r2SCAN run on Fe3Rh2Pt (space group P4/mmm) finished: N(E_F) = 0.52 per eV per atom
r2SCAN run on Sr2Cu6ZnAl (space group C2/m) finished: N(E_F) = 0.39 per eV per atom
r2SCAN run on CeRh2 (space group Fd-3m) finished: N(E_F) = 1.24 per eV per atom
r2SCAN run on YCrIn5 (space group P4/mmm) finished: N(E_F) = 0.37 per eV per atom
r2SCAN+rVV10 run on Ba6AsSe2I3 (space group C2/m) finished: N(E_F) = 0.39 per eV per atom
r2SCAN+rVV10 run on Tl3Mn2HfSe6 (space group C2/m) finished: N(E_F) = 0.32 per eV per atom
r2SCAN+rVV10 run on SrPdBi (space group Pnma) finished: N(E_F) = 0.56 per eV per atom
r2SCAN run on NiPt2Ge3 (space group C2/m) finished: N(E_F) = 0.38 per eV per atom
r2SCAN run on La2Re3B7 (space group Pcca) finished: N(E_F) = 0.24 per eV per atom
r2SCAN+rVV10 run on La4GeBiN (space group Cmcm) finished: N(E_F) = 0.51 per eV per atom
r2SCAN+rVV10 run on SrCa3Ni (space group Pmn21) finished: N(E_F) = 0.59 per eV per atom
r2SCAN run on LaNi2GeN (space group Cmcm) finished: N(E_F) = 0.49 per eV per atom
r2SCAN run on Y2Rh4Sn3 (space group Cmce) finished: N(E_F) = 0.57 per eV per atom
r2SCAN run on MgAgIn (space group I4mm) finished: N(E_F) = 0.26 per eV per atom
r2SCAN run on Sr5Pt2Au (space group I4/mcm) finished: N(E_F) = 0.58 per eV per atom
r2SCAN run on Hf2ZrCoCu2Al3 (space group Amm2) finished: N(E_F) = 0.63 per eV per atom
r2SCAN run on Sc4Ru3Ag (space group P4/mmm) finished: N(E_F) = 0.47 per eV per atom
r2SCAN run on Zr7Ag (space group Fm-3m) finished: N(E_F) = 1.75 per eV per atom
r2SCAN run on Rh2PdIn3 (space group P-3m1) finished: N(E_F) = 0.46 per eV per atom
r2SCAN run on Sc4Nb2Si3C3 (space group C2/c) finished: N(E_F) = 0.39 per eV per atom
r2SCAN run on FeCo7Ni2 (space group P-1) finished: N(E_F) = 0.86 per eV per atom
r2SCAN+rVV10 run on Fr2PdP (space group Amm2) finished: N(E_F) = 0.38 per eV per atom
r2SCAN run on Sc4Co3In (space group P4/mmm) finished: N(E_F) = 0.29 per eV per atom
r2SCAN run on LaCu2ZnGa (space group I-4m2) finished: N(E_F) = 0.76 per eV per atom